Simulation summary

| formula | method | result |
|---|---|---|
| BaHBr (001)/AgGaTe₂ (110) interface | r²SCAN+rVV10 with HSE06 band edges | valence band offset (film relative to the substrate) -1.30 eV; conduction band offset (film relative to the substrate) 1.72 eV |
| P42/mnm SnO2(100) on P42/nmc ZrO2(001) | r²SCAN+rVV10 with HSE06 band edges | valence band offset (film relative to the substrate) 0.25 eV; conduction band offset (film relative to the substrate) -2.59 eV |
| SrCl₂ (110)/BaSiF₆ (101̄0) interface | r²SCAN+rVV10 with HSE06 band edges | valence band offset (film relative to the substrate) 3.97 eV; conduction band offset (film relative to the substrate) 0.30 eV |
| Pnma LaLuO3(001) on P6322 CaTa4O11(10-12) | r²SCAN+rVV10 with HSE06 band edges | valence band offset (film relative to the substrate) 0.29 eV; conduction band offset (film relative to the substrate) 1.90 eV |
| cubic CdSe (110)/CuAlTe₂ (110) interface | r²SCAN+rVV10 | valence band offset (film relative to the substrate) -1.14 eV |
| P-4m2 AlInAs2(100) [zincblende (110)] on Fm-3m SrSe(100) | r²SCAN+rVV10 with HSE06 band edges | valence band offset (film relative to the substrate) 0.78 eV; conduction band offset (film relative to the substrate) -0.76 eV |
| RaF₂ (110)/BeSe (110) interface | r²SCAN+rVV10 with HSE06 band edges | valence band offset (film relative to the substrate) -1.59 eV; conduction band offset (film relative to the substrate) 2.88 eV |
| CaMg₂N₂ (101̄1)/ZnWO₄ (010) interface | r²SCAN+rVV10 with HSE06 band edges | valence band offset (film relative to the substrate) 3.54 eV; conduction band offset (film relative to the substrate) 2.50 eV |